First-principles data

With ωB97M-V//ωB97X-D3(BJ), we obtain for the reaction SiClBr(g) + e⁻ → SiBr⁺(g) + Cl(g) + 2e⁻ (remark: not checked against measurements) a thermodynamic energy threshold E_thr at 0 K of 11.59 eV.
Calculations on the fragmentation of an isolated Mg(NH2)2 molecule into Mg(NH2)⁻ and NH2 upon electron attachment with ωB97M-V//ωB97X-D3(BJ) (remark: not checked against measurements) yield a thermodynamic energy threshold E_thr at 0 K of 2.60 eV.
With PBE0-D3(BJ)//ωB97X-D3(BJ), we obtain for the gas-phase dissociative electron attachment e⁻ + GeCl2(OEt) → GeCl(OEt) + Cl⁻ (remark: not checked against measurements) a thermodynamic energy threshold E_thr at 0 K of -1.57 eV.
Calculations on the gas-phase dissociative electron attachment e⁻ + SbH2(SH) → SbH(SH) + H⁻ with r2SCAN-D4//ωB97X-D3(BJ) (remark: not checked against measurements) yield a thermodynamic energy threshold E_thr at 0 K of 1.89 eV.
With r2SCAN-D4//ωB97X-D3(BJ), we obtain for the gas-phase dissociative ionization e⁻ + Si(iBu)Cl3 → SiCl3⁺ + iBu + 2 e⁻ (remark: not checked against measurements) a thermodynamic energy threshold E_thr at 0 K of 11.50 eV.
With B2GP-PLYP-D3(BJ)//ωB97X-D3(BJ), we obtain for the gas-phase dissociative ionization e⁻ + SiFClBr2 → SiFClBr⁺ + Br + 2 e⁻ (remark: not checked against measurements) a thermodynamic energy threshold E_thr at 0 K of 11.93 eV.
With r2SCAN-D4//ωB97X-D3(BJ), we obtain for the gas-phase dissociative electron attachment e⁻ + Hf(SiCl3)Cl3 → HfCl3 + SiCl3⁻ (remark: not checked against measurements) a thermodynamic energy threshold E_thr at 0 K of -0.10 eV.
With CCSD(T)//ωB97X-D3(BJ), we obtain for the dissociation of an isolated SnH2(OH) molecule into SnH(OH) and H⁻ upon capture of a free electron (remark: not checked against measurements) a thermodynamic energy threshold E_thr at 0 K of 0.75 eV.
Calculations on the gas-phase dissociative electron attachment e⁻ + SnH3(iPr) → SnH3 + iPr⁻ with CCSD(T)//ωB97X-D3(BJ) (remark: not checked against measurements) yield a thermodynamic energy threshold E_thr at 0 K of 2.87 eV.
With PBE0-D3(BJ)//ωB97X-D3(BJ), we obtain for the gas-phase dissociative ionization e⁻ + AsHMe → AsH + CH3⁺ + 2 e⁻ (remark: not checked against measurements) a thermodynamic energy threshold E_thr at 0 K of 12.50 eV.
With B2GP-PLYP-D3(BJ)//ωB97X-D3(BJ), we obtain for the dissociation of an isolated WCl5 molecule into WCl4 and Cl⁻ upon capture of a free electron (remark: not checked against measurements) a thermodynamic energy threshold E_thr at 0 K of -0.63 eV.
Calculations on the dissociation of an isolated TiF2 molecule into TiF and F⁻ upon capture of a free electron with ωB97M-V//ωB97X-D3(BJ) (remark: not checked against measurements) yield a thermodynamic energy threshold E_thr at 0 K of 3.06 eV.
Calculations on the gas-phase ion-pair formation e⁻ + Co(allyl)(CO)3 → Co(allyl)(CO)2⁻ + CO⁺ + e⁻ with B2GP-PLYP-D3(BJ)//ωB97X-D3(BJ) (remark: not checked against measurements; the double hybrid and the other functionals disagree; spin-contaminated) yield a thermodynamic energy threshold E_thr at 0 K of 16.23 eV.
Calculations on the dissociative attachment process e + SiClBrI → Cl + SiBrI⁻ in the gas phase with PBE0-D3(BJ)//ωB97X-D3(BJ) (remark: not checked against measurements) yield a thermodynamic energy threshold E_thr at 0 K of 1.34 eV.
With PBE0-D3(BJ)//ωB97X-D3(BJ), we obtain for the gas-phase dissociative ionization e⁻ + WCp(NO) → WCp + NO⁺ + 2 e⁻ (remark: not checked against measurements; a ground state's spin is unsure; a structure keeps a stray imaginary mode) a thermodynamic energy threshold E_thr at 0 K of 13.50 eV.
With ωB97M-V//ωB97X-D3(BJ), we obtain for the gas-phase dissociative ionization e⁻ + Se(NEtMe)(OH) → Se(NEtMe) + OH⁺ + 2 e⁻ (remark: not checked against measurements) a thermodynamic energy threshold E_thr at 0 K of 15.55 eV.
With ωB97M-V//ωB97X-D3(BJ), we obtain for the gas-phase dissociative ionization e⁻ + BMe(OH) → BMe + OH⁺ + 2 e⁻ (remark: not checked against measurements) a thermodynamic energy threshold E_thr at 0 K of 18.05 eV.
Calculations on the gas-phase dissociative ionization e⁻ + Ru(OMe) → Ru⁺ + OCH3 + 2 e⁻ with B2GP-PLYP-D3(BJ)//ωB97X-D3(BJ) (remark: not checked against measurements; an atom's spin-orbit lowering may be too small) yield a thermodynamic energy threshold E_thr at 0 K of 9.94 eV.
Calculations on the gas-phase dissociative electron attachment e⁻ + Ti(OMe) → Ti⁻ + OCH3 with PBE0-D3(BJ)//ωB97X-D3(BJ) (remark: not checked against measurements; a ground state's spin is unsure) yield a thermodynamic energy threshold E_thr at 0 K of 3.74 eV.
With CCSD(T)//ωB97X-D3(BJ), we obtain for the gas-phase dissociative ionization e⁻ + Sc(OMe) → Sc + OCH3⁺ (rearranged) + 2 e⁻ (remark: not checked against measurements; spin-contaminated) a thermodynamic energy threshold E_thr at 0 K of 11.90 eV.
With ωB97M-V//ωB97X-D3(BJ), we obtain for the gas-phase dissociative ionization e⁻ + SnMe3(OPh) → SnMe2(OPh)⁺ (rearranged) + CH3 + 2 e⁻ (remark: not checked against measurements) a thermodynamic energy threshold E_thr at 0 K of 9.47 eV.
Calculations on the gas-phase ion-pair formation e⁻ + SnMe3(Me-amd) → SnMe3⁺ + Me-amd⁻ + e⁻ (Me-amd: N,N'-dimethylacetamidinato) with B2GP-PLYP-D3(BJ)//ωB97X-D3(BJ) (remark: not checked against measurements) yield a thermodynamic energy threshold E_thr at 0 K of 7.80 eV.
Calculations on the gas-phase dissociative ionization e⁻ + SeH(SMe) → SeH⁺ + SMe + 2 e⁻ with CCSD(T)//ωB97X-D3(BJ) (remark: not checked against measurements) yield a thermodynamic energy threshold E_thr at 0 K of 12.05 eV.
With PBE0-D3(BJ)//ωB97X-D3(BJ), we obtain for the dissociative attachment process e + GeF2 → F + GeF⁻ in the gas phase (remark: not checked against measurements) a thermodynamic energy threshold E_thr at 0 K of 4.46 eV.
Calculations on the dissociative attachment process e + CrOF → F + CrO⁻ in the gas phase with ωB97M-V//ωB97X-D3(BJ) (remark: not checked against measurements; a ground state's spin is unsure) yield a thermodynamic energy threshold E_thr at 0 K of 4.43 eV.
Calculations on the dissociation of an isolated CoCl(OH) molecule into Co(OH) and Cl⁻ upon capture of a free electron with B2GP-PLYP-D3(BJ)//ωB97X-D3(BJ) (remark: not checked against measurements) yield a thermodynamic energy threshold E_thr at 0 K of 1.11 eV.
With r2SCAN-D4//ωB97X-D3(BJ), we obtain for the gas-phase dissociative electron attachment e⁻ + SiH2(PMe3) → SiH2⁻ + PMe3 (remark: not checked against measurements) a thermodynamic energy threshold E_thr at 0 K of 0.55 eV.
Calculations on the OH⁺ + SiCl(OH)2 + 2e⁻ fragmentation channel of gas-phase SiCl(OH)3 under electron impact with ωB97M-V//ωB97X-D3(BJ) (remark: not checked against measurements) yield a thermodynamic energy threshold E_thr at 0 K of 18.77 eV.
With B2GP-PLYP-D3(BJ)//ωB97X-D3(BJ), we obtain for the gas-phase dissociative ionization e⁻ + MoPhCl5 → MoCl5 + Ph⁺ + 2 e⁻ (remark: not checked against measurements) a thermodynamic energy threshold E_thr at 0 K of 9.34 eV.
Calculations on the gas-phase dissociative electron attachment e⁻ + iPr-fmd → CH3CHNCHNCH(CH3)2 + CH3⁻ (parent molecule: the neutral radical of the N,N'-diisopropylformamidinato ligand) with ωB97M-V//ωB97X-D3(BJ) (remark: not checked against measurements) yield a thermodynamic energy threshold E_thr at 0 K of 1.05 eV.
With PBE0-D3(BJ)//ωB97X-D3(BJ), we obtain for the gas-phase dissociative ionization e⁻ + RuH → Ru + H⁺ + 2 e⁻ (remark: not checked against measurements; an atom's spin-orbit lowering may be too small) a thermodynamic energy threshold E_thr at 0 K of 16.20 eV.
Calculations on the gas-phase dissociative electron attachment e⁻ + CH2SiMe3 → SiMe3 + CH2⁻ (parent molecule: trimethylsilylmethyl radical) with PBE0-D3(BJ)//ωB97X-D3(BJ) (remark: not checked against measurements) yield a thermodynamic energy threshold E_thr at 0 K of 3.70 eV.